Simulation summary

| formula | symmetry | case | theory | remark | energy per atom referenced to the Pm-ordered phase with 56% unlike pairs [meV/atom] |
|---|---|---|---|---|---|
| ordered ZnSe0.5Te0.5 | #6 | Pm order with 44% unlike pairs | LAK | doubtful: it includes the strain energy of another functional's geometry | 6.957 |